Calculated properties

crystal	theory	shortest nearest-neighbour distance across the interface [Å]	interfacial dipole shift [eV]
film of Ag (100) [Fm3̄m] on Ca₄Bi₂O (001) [I4/mmm]	r2SCAN+rVV10	2.84	1.17
Fm-3m Ag(111) on Ibam Ba2ZnBi2(010)	r2SCAN+rVV10	3.01	1.95